DFT results

Within r2SCAN+rVV10, MnCa₂SbO₆ in C2/m, monoclinic (remark: not the ground state) is found to have a net magnetic moment μ of 0.40 Bohr magnetons per atom. C₆H₁₂N₄O₈Sn in P1̄, triclinic was studied in PBEsol+D3(BJ) (remark: doubtful: it includes the strain energy of another functional's geometry), where its formation energy from the elements equals -0.37 eV/atom. NiPtCo₄Fe₄ in Amm2, orthorhombic ([001] axis strained uniaxially by -4.5%) was studied in PBEsol+DMFT, where its maximum PM-phase persistent d-shell moment equals 2.040 μ_B and its largest instantaneous d-shell moment m_inst equals 2.492 μ_B. V₂WCN₂ in I4/mmm, tetragonal was studied in DFT-PBEsol, where its average volume per atom equals 9.1 Å³/atom. Within DFT-PBEsol, Ag2TiF6 in P-31m is found to have an average volume per atom of 14.3 Å³/atom. MgRb₂IBr₃ in Immm, orthorhombic (external pressure of 3 GPa) was studied in evGW0@PBEsol, where its computed band gap equals 5.97 eV. ZnPb₅STe₅ in P3m1, trigonal was studied in PET-OMAD-S (machine-learned potential), where its formation energy from the elements equals -0.20 eV/atom. C₂H₆Cl₅SeTa in Cmc2₁, orthorhombic was studied in HSE06+D3(BJ) (remark: doubtful: it includes the strain energy of another functional's geometry), where its formation energy from the elements equals -0.72 eV/atom.